Calculations on a (11-20) film of CdZnS2 (about 8 Å thick (on the ordered crystal's own axes), with Te for the outermost S) with HSE06@PBE yield a calculated E$_{g}$ of 3.12 eV.
With DFT-LDA, we obtain for a 2D sheet of ScGe$_{2}$SbS$_{5}$ in P3m1 (1L) (remark: doubtful: it includes the strain energy of another functional's geometry) a ΔH$_{f}$ of -0.78 eV/atom.
Calculations on a (110) slab of chalcopyrite CuAlS$_{2}$ (t$_{film}$ = 3.8 Å) with DFT (PBE) yield a CBM depth below vacuum of 3.32 eV.
With RPBE, we obtain for Ga$_{2}$Te$_{3}$ in Cc a calculated minimum direct band gap of 0.669 eV.
Calculations on CuAu-type NaBi with DFT (PBEsol) yield a ΔH$_{f}$ of -0.31 eV/atom. In experiments on it, the formation enthalpy is -15.6 kcal/mol (298 K).
Calculations on HfSiTe$_{4}$ in Cmc2$_{1}$ with HSE06 hybrid DFT yield a calculated E$_{g}$ of 1.00 eV.
With DFT (PBEsol), we obtain for a neutral H interstitial defect in rock salt InN in Fm$\bar{3}$m (32-atom host supercell) a maximum host-atom displacement of 0.234 Å.
With HSE06@PBE, we obtain for the (100) surface of Cs2PdI6 in I4/mmm (13.8 Å film) a calculated minimum direct band gap of 1.467 eV.
With MACE-MPA-0 (machine-learned potential), we obtain for Tl$_{6}$TaNbSe$_{8}$ in P$\bar{4}$3m a bulk modulus of 22 GPa.
With DFT (PBE), we obtain for CrNbSe$_{4}$ in Pmn2$_{1}$ a calculated E$_{g}$ of 0.00 eV.
Calculations on a freestanding sheet of GeBiSbTe₄ in R3m, no. 160 (thickness 1 layer) with rev-vdW-DF2 yield a CBM depth below vacuum of 4.36 eV.
With DFT (PBEsol), we obtain for an As-on-Si substitution (10-fold site) in CoNiSi$_{4}$ in R$\bar{3}$m (1 of 16 replaced) a density of states within about 0.4 eV of the Fermi energy of 0.207 states/eV per atom.